Calculated properties

crystal & symmetry & case & method & remark & result & observed \\
\hline
CoNiSi (110) & Pnma, no. 62 & 4.4 Å film & DFT-PBEsol & - & density of states N(E) averaged over approximately E$_F$ ± 0.2 eV 1.028 states/eV per atom; spin polarization around the Fermi energy -34.79 %; largest atomic spin magnetic moment 1.161 Bohr magnetons & - \\
Pb3Sn2SeTe4 & Imm2 & - & r2SCAN+rVV10 & - & calculated energy gap 0.42 eV & - \\
C14 Laves phase YbCd$_2$ (10$\bar{1}$0) & - & 10.2 Å film & DFT-PBEsol & - & E$_{surf}$ 0.86 J m⁻² & - \\
CrRhAs (10$\bar{1}$0) & P$\bar{6}$2m, no. 189 & 11.1 Å film & AM05 & not the ground state & density of states N(E) averaged over approximately E$_F$ ± 0.2 eV 0.829 states/eV per atom; spin polarization around the Fermi energy 39.59 %; largest atomic spin magnetic moment 3.658 Bohr magnetons & - \\
rubidium superoxide (RbO$_2$) & C2/c, no. 15 & (010) slab, 4.5 Å film & DFT (LDA) & - & density of states N(E) averaged over approximately E$_F$ ± 0.2 eV 1.660 states/eV per atom & - \\
L12 Ni$_3$Ge & - & Sc-on-Ni substitution, 1 in 24 & MACE-MPA-0 (machine-learned potential) & - & substitution energy E$_{sub}$ -0.23 eV & - \\
Ca6S5 & C2/m & (010) surface, 17.9 Å film & DFT-HSE06 & - & mean distance to the closest neighbouring atom 2.793 angstrom; film thickness (nucleus to nucleus) 16.03 angstrom; minimum distance between any two atoms 2.745 angstrom & - \\
B-Ta2O5 & C2/c & neutral H interstitial, 28-atom cell & optB86b-vdW & doubtful: the moment doesn't fit the electron count, so bands are partly filled on this k-mesh & calculated widest band gap in the vicinity of the Fermi level 3.106 eV; calculated energy gap between occupied and unoccupied states 0.000 eV & undoped Ta2O5 (phase not stated): band gap = 4.0 eV \\
NiAlSn & F$\bar{4}$3m, no. 216 & neutral Sn-site vacancy, 24-atom cell, from the pure elements & DFT-PBEsol & - & energy of formation 2.95 eV & - \\
hafnium indium carbide (Hf$_2$InC) & R3m, no. 160 & Ti-on-Hf substitution (site 1 of 2), 1 in 14 & DFT-HSE06 & - & density of states N(E) averaged over approximately E$_F$ ± 0.4 eV 0.223 states/eV per atom & - \\
Mn$_2$FeGe & - & film, in (110) orientation,, about 8 Å thick, with V for the outermost Mn & PBEsol+DMFT & - & maximum PM-phase persistent d-shell moment 2.567 Bohr magnetons; max. d-shell μ$_{inst}$ 2.944 Bohr magnetons & - \\
Mg$_7$Sn (100) & I4/mmm, no. 139 & 8.9 Å film & DFT-r2SCAN & - & calculated energy gap 0.00 eV & - \\
barium chromate (BaCrO$_4$) & Cmcm, no. 63 & (001) slab, 11.9 Å film & DFT-HSE06 & - & E$_{surf}$ 0.23 J m⁻² & - \\
rubidium manganese bromide (RbMnBr$_3$) & P6$_3$/mmc, no. 194 & - & HISS & not the ground state & elastic modulus C$_{11}$ 24.96 GPa; elastic modulus C$_{12}$ 8.86 GPa; elastic modulus C$_{13}$ 4.55 GPa; elastic modulus C$_{33}$ 38.70 GPa; elastic modulus C$_{44}$ -3.02 GPa; largest atomic spin magnetic moment 4.685 Bohr magnetons & ordered moment = 3.6 μB (CsNiCl3 type, for Mn, extrapolated to 0 K, neutron diffraction) \\
Sc$_6$RuCo & I4/mmm, no. 139 & - & DFT-PBEsol & - & density of states N(E) averaged over approximately E$_F$ ± 0.2 eV 1.326 states/eV per atom; spin polarization around the Fermi energy 7.08 %; shear modulus (VRH average) 28.80 GPa; modulus of elasticity (Hill average) 76.53 GPa; elastic modulus C$_{11}$ 109.5 GPa; elastic modulus C$_{12}$ 75.01 GPa & - \\
CrPdAgAu & Pmmm, no. 47 & - & DFT-r2SCAN & - & bulk modulus B$_0$ 133 GPa & - \\